Simulation summary

formula & space group & theory & result \\
\hline
Cd$_2$MnSbO$_6$ & #12 & HSE06 & maximum absolute site-projected moment within Mn spheres 3.36 μ_B \\
Tl$_3$Pu$_2$TiS$_6$ & #12 & r²SCAN & number of 3d electrons per titanium atom in filled states 2.6; mean energy of the filled titanium 3d states measured from the valence band edge -2.52 eV; number of 3p electrons per sulfur atom in filled states 4.6; mean energy of the filled sulfur 3p states measured from the valence band edge -3.37 eV \\
LuSn$_2$ & #63 & r²SCAN & atomic volume 25.0 Å³ per atom \\
RbKCoCl$_4$ & #11 & HSE06 & calculated minimum direct band gap 4.72 eV \\
Y$_6$CoTe$_5$ & #12 & r²SCAN+rVV10 & net spin moment 0.00 Bohr magnetons per atom \\
CoMnSeO$_6$ & #15 & r²SCAN+U & EFG tensor eigenvalue V$_{zz}$ for Co -1.85 ×10²¹ V/m²; η$_Q$(Co) 0.41; abs(C$_Q$) for Co 18.7 MHz; max. NQR freq. (Co) 3.95 MHz; EFG tensor eigenvalue V$_{zz}$ for Mn -4.56 ×10²¹ V/m²; η$_Q$(Mn) 0.33 \\
ScNi$_4$Au & #216 & r²SCAN with spin–orbit coupling & μ₀M_spin 0.19 T \\
ScTa5C6 & C2/m & r²SCAN & stiffness matrix element C$_{46}$ 37.5 GPa \\
AgVTeO$_6$ & #163 & r²SCAN & splitting of the top two valence bands 0.22 eV \\
Na$_3$CoH$_6$ & #62 & r²SCAN & electron effective mass along b 0.57 m_0; electron mass parallel to the a-axis 0.80 m_0; electron effective mass along c 1.8 m_0 \\
SnB$_{12}$H$_{12}$ & #15 & r²SCAN & splitting of the top two valence bands 0.05 eV \\
Hf$_3$Mn$_2$Zn & #123 & r²SCAN & shortest Hf–Mn bond length 2.82 angstrom; shortest Hf–Zn bond length 2.86 angstrom \\